In2SbSe [I4_1/amd] | r2SCAN meta-GGA | formation energy from the elements: -0.36 eV per atom
rutile hafnium oxide [P4_2/mnm] | B3LYP | formation energy from the elements: -3.80 eV per atom [experimental value: HfO2 (phase not stated): formation enthalpy = -271 kcal/mol, or -3.92 eV/atom (298 K)]
Cu2Nb3 [I4/mmm] | DFT (PBEsol) | formation energy from the elements: 0.04 eV per atom
Pd4Au3In [I4/mmm] | r2SCAN meta-GGA | formation energy from the elements: -0.31 eV per atom